gaseous GeMe3Cl, name: chlorotrimethylgermane by binary-encounter-Bethe (BEB) theory on G0W0 levels//ωB97X-D3(BJ) (remark: not checked against measurements) → electron-impact TICS at 12 eV 0.388 Å², electron-impact TICS at 15 eV 2.21 Å², electron-impact TICS at 20 eV 6.34 Å², electron-impact TICS at 30 eV 11.9 Å², electron-impact TICS at 50 eV 16.1 Å², electron-impact TICS at 70 eV 16.7 Å²
Si on C's site near the interface of nitrided SiO2 on the polar faces of 4H-SiC, 0.7 Å into the 4H-SiC from interface 1, the Si face, (0001), of 4H-SiC against nitrided SiO2, at a site bonded to 4 Si by HSE06 (remark: one site in one model; includes a wider rearrangement of the stack; its rebonding leaves an atom further out short of a bond; this method missed its lab check) → U_eff = E(q+1) + E(q−1) − 2E(q) at q = +2 0.66 eV
B_Si substitutional defect at the (114) symmetric [1-10]-tilt grain boundary in C11b WSi2, Si substitutional site, 2.6 Å off the boundary plane, 1 solute/0.82 nm² by r2SCAN (remark: not checked against measurements) → segregation energy E_seg (zero: solute substituting in bulk WSi2, negative: bound) -0.20 eV
titanium in #194, interstitial nickel (Ni(i)) by optB86b-vdW on r2SCAN geometries (remark: not checked against measurements) → heat of solution of Ni from bulk nickel 1.11 eV